[a mean-field microkinetic model on optB88-vdW//rev-vdW-DF2 (worse than guessing on published processes)] thermal ALD of TiSi2 on Si-terminated C54 TiSi2(111) using Ti(C6H6)2 followed by SiH4, doses: 10 Pa for 2 s then 100 Pa for 10 s, with 5 s purges (remark: this model missed its lab check; the model has no sink for the precursor's carbon, so any that stays limits growth; saturation is unsure, as dense layers rebuild the surface; no growth of TiSi2, with solid SiC favoured; that may be false, as this functional puts deposition too far uphill; the lack of growth may be false, as a ligand can't leave in the model): net Si atom uptake per ALD cycle at 100 °C = 0.00 atoms/nm², net Ti atom uptake per ALD cycle at 100 °C = 0.00 atoms/nm²
[a mean-field microkinetic model on rev-vdW-DF2 (worse than guessing on published processes)] thermal atomic layer deposition of WSi2 from WBr5, followed by SiHCl3 and then H2, on the Si-terminated (112) surface of tetragonal WSi2, doses: 10 Pa for 2 s then 100 Pa for 10 s then 100 Pa for 10 s, with 5 s purges (remark: this model missed its lab check; growth from the precursor alone may be false; some by-products' volatility is assumed; saturation is unsure, as dense layers rebuild the surface; etching; that may be false, as this functional puts deposition too far uphill): net Si atom uptake per ALD cycle at 400 °C = -4.5 atoms/nm², net W atom uptake per ALD cycle at 400 °C = -2.2 atoms/nm²
[a mean-field microkinetic model on rev-vdW-DF2 (worse than guessing on published processes)] thermal ALD of TaSi2 on Si-terminated TaSi2(10-12) from Ta(CH3O)5, then SiH4, then H2, doses: 10 Pa for 2 s then 100 Pa for 10 s then 100 Pa for 10 s, with 5 s purges (remark: this model missed its lab check; growth from the precursor alone may be false; the model has no sink for the precursor's carbon, so any that stays limits growth; saturation is unsure, as dense layers rebuild the surface; no growth of TaSi2, with solid SiC favoured; that may be false, as this functional puts deposition too far uphill; not yet steady): net Si atom uptake per ALD cycle at 300 °C = 0.0064 atoms/nm², net Ta atom uptake per ALD cycle at 300 °C = 0.00 atoms/nm², net Si atom uptake per ALD cycle at 400 °C = 0.19 atoms/nm², net Ta atom uptake per ALD cycle at 400 °C = 0.093 atoms/nm²